Simulation summary

Crystal, System, Theory, dav(Fe–O_carboxyl) [Å], Mean Fe–OH bond length to the ligand's alcohol group [Å], ⟨r(Fe–OH2)⟩ [Å], Number of H-bonds donated to outer-shell waters, H-bond count with outer waters (solute as acceptor)
[Fe(C6H6O7)(H2O)3]⁰(aq), "octahedral, quintet, ligand bound by 1 alcohol OH and 2 carboxyl O, protonated at carboxyl O and coordinated alcohol O; ligand, in any protonation state: citrate", B3LYP-D4/C-PCM with 12 explicit outer waters, 2.122, 2.272, 2.149, 7, 7